Simulation summary

Ag7 Cd4 Na1 S16 Si4 (P1, #1) | r2SCANh | density ρ 4.28 g/cm3 | energy above the convex hull of competing phases 6 meV atom⁻¹
CaNb2N4 (Pnma) | r²SCAN | density ρ 5.58 g/cm3 | energy above the convex hull of competing phases -36 meV atom⁻¹ | cohesive energy of the solid 6.13 eV per atom